First-principles data

According to r2SCAN+U, NaUI$_{4}$Cl$_{2}$ (C2) has a distance between the nearest uranium and chlorine atoms of 2.54 Å, a distance between the nearest sodium and chlorine atoms of 2.90 Å and a distance between the nearest uranium and iodine atoms of 2.93 Å.

According to DFT (r2SCAN), KCuZrS$_{3}$ (Cmcm) has a distance between the nearest copper and sulfur atoms of 2.28 Å, a distance between the nearest zirconium and sulfur atoms of 2.59 Å and a distance between the nearest potassium and sulfur atoms of 3.17 Å.

At the DFT (r2SCAN) level, La2Ni2Zn (P4/mbm) shows a shortest Ni–Ni distance of 2.47 Å, a distance between the nearest lanthanum and nickel atoms of 2.85 Å and a distance between the nearest nickel and zinc atoms of 2.95 Å.

According to r2SCAN+rVV10, Rb$_{2}$MgBr$_{4}$ (P2$_{1}$/m) has a distance between the nearest magnesium and bromine atoms of 2.46 Å and a distance between the nearest rubidium and bromine atoms of 3.38 Å.

At the DFT (r2SCAN) level, Ca$_{4}$Tl$_{3}$Sn (P4/mmm) shows a distance between the nearest calcium and tin atoms of 3.32 Å and a distance between the nearest calcium and thallium atoms of 3.33 Å.

At the DFT (r2SCAN) level, Y$_{2}$ScGaC (P4/mmm) shows a distance between the nearest scandium and carbon atoms of 2.25 Å, a distance between the nearest yttrium and carbon atoms of 2.43 Å and a distance between the nearest yttrium and gallium atoms of 3.31 Å.

According to DFT (r2SCAN), CaYCo4 (F-43m) has a shortest Co–Co distance of 2.53 Å, a distance between the nearest calcium and cobalt atoms of 2.98 Å and a distance between the nearest yttrium and cobalt atoms of 2.98 Å.

According to DFT (r2SCAN), Zr$_{3}$AlO (Cmcm) has a distance between the nearest zirconium and oxygen atoms of 2.29 Å and a distance between the nearest zirconium and aluminum atoms of 2.83 Å.

At the DFT (r2SCAN) level, Mg$_{2}$IrAl (P6$_{3}$/mmc) shows a distance between the nearest iridium and aluminum atoms of 2.50 Å and a distance between the nearest magnesium and iridium atoms of 2.83 Å.

At the DFT (r2SCAN) level, Ca$_{2}$Pt$_{7}$Si$_{12}$ (P$\bar{3}$) shows a distance between the nearest platinum and silicon atoms of 2.43 Å and a distance between the nearest calcium and silicon atoms of 3.08 Å.

According to r2SCAN+rVV10, C12H19N3O3 (P21) has a distance between the nearest hydrogen and nitrogen atoms of 1.01 Å, a distance between the nearest carbon and hydrogen atoms of 1.08 Å, a distance between the nearest carbon and oxygen atoms of 1.24 Å and a shortest C–C distance of 1.39 Å.

At the r2SCAN+rVV10 level, Fr5NpO6 (C2/m) shows a distance between the nearest neptunium and oxygen atoms of 2.02 Å and a distance between the nearest francium and oxygen atoms of 2.95 Å.

According to r2SCAN+rVV10, Cs$_{4}$OCl$_{2}$ (C2/m) has a distance between the nearest cesium and oxygen atoms of 2.83 Å and a distance between the nearest cesium and chlorine atoms of 3.50 Å.

According to DFT (r2SCAN), Mn$_{2}$FeZn (Pmm2) has a distance between the nearest iron and zinc atoms of 2.55 Å and a shortest Mn–Mn distance of 2.59 Å.

At the r2SCAN+rVV10 level, Y$_{2}$Sc$_{3}$Sb$_{2}$ (C2/m) shows a distance between the nearest scandium and antimony atoms of 2.89 Å and a distance between the nearest yttrium and antimony atoms of 3.12 Å.

At the DFT (r2SCAN) level, BaCuO2 (P63/mmc) shows a distance between the nearest copper and oxygen atoms of 1.72 Å and a distance between the nearest barium and oxygen atoms of 2.69 Å.

At the r2SCAN+rVV10 level, Rb$_{2}$Pb$_{2}$Te$_{2}$S (C2/m) shows a distance between the nearest lead and sulfur atoms of 2.75 Å, a distance between the nearest lead and tellurium atoms of 3.06 Å and a distance between the nearest rubidium and sulfur atoms of 3.33 Å.

At the DFT (r2SCAN) level, Tb$_{5}$Si$_{3}$B (P6$_{3}$/mcm) shows a distance between the nearest terbium and boron atoms of 2.60 Å and a distance between the nearest terbium and silicon atoms of 2.99 Å.

At the r2SCAN+U level, CaW$_{3}$O$_{9}$ (P2$_{1}$/m) shows a distance between the nearest tungsten and oxygen atoms of 1.80 Å and a distance between the nearest calcium and oxygen atoms of 2.42 Å.

According to DFT (r2SCAN), Ca$_{2}$Pt$_{6}$GeAs (Pmmn) has a distance between the nearest platinum and arsenic atoms of 2.40 Å, a distance between the nearest platinum and germanium atoms of 2.44 Å and a distance between the nearest calcium and platinum atoms of 3.10 Å.

At the DFT (r2SCAN) level, AgAuCr$_{2}$Se$_{4}$ (P$\bar{6}$m2) shows a distance between the nearest gold and selenium atoms of 2.41 Å, a distance between the nearest silver and selenium atoms of 2.48 Å and a distance between the nearest chromium and selenium atoms of 2.52 Å.

According to DFT (r2SCAN), YFe$_{2}$Si$_{2}$ (I4/mmm) has a shortest Si–Si distance of 2.39 Å, a distance between the nearest iron and silicon atoms of 2.40 Å and a distance between the nearest yttrium and silicon atoms of 2.98 Å.

At the DFT (r2SCAN) level, MnPd$_{4}$PtP (P4/mmm) shows a distance between the nearest palladium and phosphorus atoms of 2.41 Å and a distance between the nearest manganese and platinum atoms of 2.76 Å.

According to DFT (r2SCAN), Cs4TlNp3O12 (Im-3m) has a distance between the nearest neptunium and oxygen atoms of 1.84 Å, a distance between the nearest thallium and oxygen atoms of 2.65 Å and a distance between the nearest cesium and oxygen atoms of 3.17 Å.

At the DFT (r2SCAN) level, FeNi$_{3}$Zn (C2/m) shows a shortest Ni–Ni distance of 2.43 Å, a distance between the nearest iron and nickel atoms of 2.46 Å and a distance between the nearest nickel and zinc atoms of 2.48 Å.

At the DFT (r2SCAN) level, half-Heusler TbNiSb (F$\bar{4}$3m) shows a distance between the nearest nickel and antimony atoms of 2.74 Å and a distance between the nearest terbium and nickel atoms of 2.74 Å.

At the DFT (r2SCAN) level, Ta5W4Cu (P4/mmm) shows a distance between the nearest tantalum and copper atoms of 2.73 Å and a distance between the nearest tantalum and tungsten atoms of 2.75 Å.

According to DFT (r2SCAN), Mg$_{2}$Ag$_{2}$Zn$_{15}$ (R$\bar{3}$m) has a shortest Zn–Zn distance of 2.52 Å, a distance between the nearest silver and zinc atoms of 2.67 Å and a distance between the nearest magnesium and silver atoms of 3.01 Å.

According to r2SCAN+rVV10, La$_{6}$Bi$_{5}$Sb (C2/m) has a distance between the nearest lanthanum and antimony atoms of 3.28 Å and a distance between the nearest lanthanum and bismuth atoms of 3.30 Å.

At the r2SCAN+rVV10 level, SrLaBi$_{2}$S$_{6}$ (P2$_{1}$/c) shows a shortest S–S distance of 2.12 Å, a distance between the nearest bismuth and sulfur atoms of 2.58 Å, a distance between the nearest lanthanum and sulfur atoms of 2.92 Å and a distance between the nearest strontium and sulfur atoms of 3.05 Å.

At the DFT (r2SCAN) level, Cr5Te6Se2 (C2/m) shows a distance between the nearest chromium and selenium atoms of 2.57 Å and a distance between the nearest chromium and tellurium atoms of 2.66 Å.

According to DFT (r2SCAN), Ti$_{3}$Co$_{4}$Cu (R$\bar{3}$m) has a distance between the nearest titanium and cobalt atoms of 2.45 Å and a distance between the nearest cobalt and copper atoms of 2.56 Å.